Simulation summary

MgPdCu in Pnma was studied in r²SCAN, where its magnetic moment equals 0.00 μB/atom.